Within rev-vdW-DF2, HfSSe (P2/m) (-1% uniaxial strain along [001]) is found to have a computed band gap of 0.46 eV.
rock-salt ZrC (Fm-3m) was studied in PET-OMAD-S (machine-learned potential), where its shear modulus (Hill average) equals 141.9 GPa, its Young's modulus (Hill average) equals 352.9 GPa, its elastic constant C11 equals 493.6 GPa, its elastic constant C12 equals 97.27 GPa, its elastic constant C44 equals 113.2 GPa and its Poisson's ratio (Hill average) equals 0.244. Experiment gives ZrC (Fm-3m) a shear modulus of 178 GPa (B1, 300 K), a Young's modulus of 400 GPa (B1), a C11 of 472 GPa (rock salt, single crystal), a C12 of 98.7 GPa (single crystal, 298 K, carbon-deficient, ZrC0.89 to ZrC0.94), a C44 of 159.3 GPa (rock salt, single crystal) and a Poisson's ratio of 0.196.
CdS (cadmium sulfide) (#156) was studied in DFT-PBEsol, where its computed band gap equals 1.02 eV. Experimentally, CdS (wurtzite, P63mc) has a band gap of 2.42 eV (at Γ).
ordered Na0.5Li0.5MgF3 (#38) (at 5 GPa) was studied in DFT (LDA), where its hole mass (harmonic mean over directions) equals 2.123 m_e.
SnMoSSe3 (#156) was studied in PBE+D3(BJ), where its density of states within about 0.2 eV of the Fermi level equals 0.350 states/eV per atom.
ordered ZnS0.5Se0.25Te0.25 (#156) was studied in PBE+D3(BJ), where its mean electron mass equals 0.13 electron masses.
alpha-NaS (-1% biaxial strain in the (0001) plane) was studied in DFT (LDA), where its mean electron mass equals 0.37 electron masses.
the Nb-Hg compound NbHg6 (#225) was studied in BLYP (remark: doubtful: it includes the strain energy of another functional's geometry), where its energy of formation equals 0.13 eV per atom.
Within DFT-PBEsol, the Fe-Ga-Sn compound Fe6GaSn (#123) (+1.5% shear strain between [100] and [001]) is found to have a density of states within about 0.2 eV of the Fermi level of 0.535 states/eV per atom, a spin polarisation near the Fermi level of -66.78 %, a largest spin moment on one atom of 2.320 μB, an energy relative to the unstrained cell of 1.095 meV/atom and a shear stress of 1.885 GPa.
Within DFT-PBEsol, ordered Mg0.2Zn0.8S0.8Se0.2 (#160) (+0.75% uniaxial strain along [1-100]) is found to have a mean electron mass of 0.16 electron masses.
Within vdW-DF-cx, ordered Hf0.5Ti0.5SiC2 (#156) (-3% biaxial strain in the (0001) plane) is found to have a volume of 11.8 Å³ per atom.
MnVO3F2 (#11) was studied in DFT-r2SCAN, where its computed gap between filled and empty bands at the mesh's k-points, which can be wider than the band gap (0 if under 0.1 eV) equals 1.25 eV.
BaPbSn2O6 (barium lead tin oxide) (#25) was studied in SevenNet-0 (machine-learned potential) (remark: without LO-TO splitting), where its top optical phonon equals 632 cm⁻¹.
Within rev-vdW-DF2, Fe2PCl (P4mm) (+1% uniaxial strain along [110]) is found to have a volume of 16.8 Å³ per atom.
Within optB88-vdW, ReSTe (#160) is found to have an energy of formation of -0.07 eV per atom.
NbNiGe2Si2 (#5) was studied in DFT-PBEsol, where its volume equals 14.6 Å³ per atom.